Computed values

BeTe [Fm-3m] / WC (remark: doubtful: it includes the strain energy of another functional's geometry) / energy relative to the zinc blende structure: 395.6 meV/atom
Cs5AuI4 [I4/mmm] / PET-OMat-S (machine-learned potential) / lowest optical phonon at the zone centre (negative if imaginary): 11.37 cm⁻¹
Ba1 O3 Os1 [Pm-3m], under 4 GPa / CHGNet 0.3.0 (machine-learned potential) / volume: 13.1 Å³ per atom
H1 Rh1 S2 [Pmn21] / rVV10 / formation energy: -0.42 eV per atom